DFT results

r2SCAN meta-GGA predicts that an In atom (with a share of the trapped electrons; neighbours O at 2.17, 2.30 and 2.51 Å; nearest metal Zn at 3.14 Å; 3.22 Å from the defect) at an O vacancy holding one H (charge -1; as H on metal; the missing O was bonded to 2 In, 1 Ga and 1 Zn; nearest metals Zn at 2.1 Å, Ga at 2.2 Å, In at 2.6 Å, Ga at 3.2 Å and In at 3.2 Å) in amorphous InGaZnO4 of low density (4.75 g/cm³) (remark: such values missed their lab check, which had only other elements; a learned potential made the glass; it may ionize in a larger cell; metals trap two of the electrons, and in HSE06 such forms are almost never as stable as charge +1; includes a lasting rearrangement of the glass) has a ¹¹⁵In NMR quadrupolar coupling parameter C_Q of -265 MHz and an asymmetry parameter η of the electric field gradient tensor of 0.64.